We ran MACE-MPA-0 (machine-learned potential) on rhombohedral Ca2AuO2Br (space group R-3m) and found that its formation energy per atom is -2.2 eV/atom. When the (110) surface of ZnMoO4 (space group P2/c) (3.6 Å film) is calculated with HISS, the calculated minimum direct band gap is 5.716 eV. Experimentally, bulk ZnMoO4 (wolframite, P2/c) has a band gap of 3.22 eV.